Task: estimate the PBEsol on HSE06 geometries result for substitutional Ge on the Zr site next to the O vacancy in monoclinic zirconium dioxide (space group P2₁/c, #14) (charge +1, spin 1/2, on the O site with 3 Zr at a mean 2.09 Å, about C1 symmetry, nucleus: Zr with 7 O at 2.06 to 2.28 Å, 3.72 Å from the atom with the most spin) (remark: this charge is never the stable one; the isotropic part lacks core polarization).
Answer: axial ⁹¹Zr hyperfine coupling b (A∥ = a + 2b) -0.80 MHz